DFT results

Ti5VC5 (C2/m, monoclinic) / PBEsol / formation energy -0.8 eV per atom
V5Ge3 (I4/mcm, tetragonal), (111)-oriented surface / r2SCAN / work function 4.3 eV
Pb7CdSn8Te16 (Cm) / HSEsol / density 7.44 g/cm³ / energy above competing phases 19 meV/atom
Co8MnRh15S32 (R-3m, rhombohedral) / r2SCAN / formation energy -0.6 eV per atom
Rb3Bi2I6Br3 (P-3m1) / r2SCAN+rVV10 / theoretical band gap 2.2 eV
Ba3Nb4O13 (C2/c, monoclinic) / r2SCAN / density 4.20 g/cm³ / energy above competing phases 150 meV/atom / cohesive energy 6.45 eV/atom
LaMnSbO6 (P312, trigonal), (10-11)-oriented surface / r2SCAN+U / surface energy 1.1 J/m²
Mn2Co3Ga (Cmmm, orthorhombic) / r2SCAN / root-mean-square Fermi velocity 3.15 10⁵ m/s / plasma frequency along a 4.02 eV / plasma frequency along b 2.67 eV / plasma frequency along c 3.80 eV
ordered V5Ge1.5Si1.5 (Fmm2, orthorhombic), (100)-oriented surface / r2SCAN / surface energy 2.0 J/m²
Sc8OsCu2 (C2/m) / r2SCAN / magnetic moment 0.0 μB per atom
Na3MoO4 (Pmn21, orthorhombic) / r2SCAN+U / bulk modulus 42 GPa
Y2O2(O2) (C2/m, monoclinic), H interstitial defect / the study of a defect (r2SCAN, against HSE06's band edges) / defect's formation energy in mid-gap, under the growth that favours it 1.05 eV
Hf2Zr2N3 (R-3m, rhombohedral) / r2SCAN / bulk modulus 228 GPa
Zr5GeSb3 (P63/mcm, hexagonal) / r2SCAN+rVV10 / volume 21 Å³ per atom
Ba4P2O (Cmce, orthorhombic), (131)-oriented surface / r2SCAN+rVV10 / surface energy 0.6 J/m²
Ta2PdSe5 (Cmcm) / r2SCAN+rVV10 / volume 23 Å³ per atom